First-principles data

[r²SCAN+rVV10//rev-vdW-DF2] SiHOH(ads) → SiOH(ads) + H(ads) on the Ru(10-11) surface (remark: the same calculation in rev-vdW-DF2 missed its lab check): activation energy from the adsorbed reactant = 0.03 eV
[r²SCAN+rVV10] Pca2₁ ZrO2 with La on 6.25% and Mo on 3.12% of the cation sites, zero stress, one Zr29La2MoO64 special quasirandom structure (SQS) (remark: not checked against measurements): a = 5.305 Å, b lattice parameter = 5.103 Å, c-axis lattice parameter = 5.120 Å
[RPBE on r²SCAN geometries] Ti (#194), CTB on (10-11) (remark: not checked against measurements): planar fault energy = 132 mJ/m²
[vdW-DF2] CF3COOH on the bare Ta-terminated θ-TaN(0001) surface, molecular adsorption, coverage 1.12 nm⁻² (remark: the surface is metastable, as it has a lower form; at best metastable, as a reacted form is lower in r2SCAN+rVV10): d_min(C_ads-Ta_surf) = 2.24 Å